Simulation summary

N on O's site with added F near the interface of amorphous HfO2 on amorphous In2O3, 0.6 Å into the amorphous In2O3 from interface 1 | TASK (remark: one site in one model; shallow levels aren't counted; the defect moves or rebonds away from this site; a more oxidized form may be more stable; its depth differs with its charge) | q(E_F = E_VBM), a-In2O3 4 e | stable charge state at the CBM of amorphous In2O3 -2 e